Simulation summary

According to AM05, the (11-20) surface of ScNbN2 (space group P63/mmc) (7.6 Å film) (remark: doubtful: it includes the strain energy of another functional's geometry) has a surface energy of 3.25 J m-2.

According to HSE03, the (110) Cd₄MgO₅ surface (space group I4/mmm) (t_film = 9.3 Å) (remark: doubtful: it includes the strain energy of another functional's geometry) has a surface energy of 0.55 J m-2.

At the HSE12s level, the (010) In₃Mg₂Ca₃ surface (space group Immm) (t_film = 7.4 Å) (remark: doubtful: it includes the strain energy of another functional's geometry) shows a surface energy of 0.62 J m-2.

At the r²SCAN+SOC level, the (110) surface of B19 WIr (space group Pmma) (5.9 Å film) shows a surface energy of 3.53 J m-2.

According to PBEsol, the (101) GaCaBa surface (space group P4/nmm) (t_film = 8.6 Å) has a surface energy of 0.52 J m-2.

At the HSE06 level, the (101) Cr₂LaP₂ surface (space group I4/mmm) (t_film = 10.7 Å) (remark: doubtful: it includes the strain energy of another functional's geometry) shows a surface energy of 1.02 J m-2.

According to r²SCAN+SOC, the (110) CuRh₄Zr₅ surface (space group P4/mmm) (t_film = 7.0 Å) (remark: doubtful: it includes the strain energy of another functional's geometry) has a surface energy of 1.56 J m-2.

At the PBEsol level, the (112̄0) YCaS₂ surface (space group P6₃/mmc) (t_film = 9.7 Å) shows a surface energy of 1.08 J m-2.

At the r²SCAN+SOC level, the (010) monoclinic Bi₂Rh surface (t_film = 13.6 Å) (remark: doubtful: it includes the strain energy of another functional's geometry) shows a surface energy of 0.73 J m-2.

According to MACE-MPA-0 (machine-learned potential), the (010) In₅Ag surface (space group Cmmm) (t_film = 6.5 Å) has a surface energy of 0.32 J m-2.

At the PBEsol level, the (110) NiRuTi₂Sb₂ surface (space group I4̄2d) (t_film = 10.6 Å) shows a surface energy of 1.80 J m-2.

At the PBEsol level, the (110) CuPt₄Co₃ surface (space group P4/mmm) (t_film = 9.5 Å) shows a surface energy of 2.47 J m-2.